First-principles data

At the r2SCAN ΔSCF on r2SCAN+rVV10 geometries level, a surface Zr atom (bonded to 7 O and H, and to Si of the adsorbate; 1.2 Å below the adsorbate-free surface's top heavy atom) beside reacted SiH2I2 (split into SiH2 (on O and Zr), I (on Zr) and I (with no bond to the surface)) on hydroxylated monoclinic ZrO2(-111) surface (4.5 bridging OH/nm²) (θ = 0.75 nm⁻²) (remark: its lab check passed, but had no case like this; other products may be lower; less sure for a transition metal in a compound) shows an initial-state contribution to the Zr 3d5/2 core-level shift relative to the substrate peak of 0.27 eV.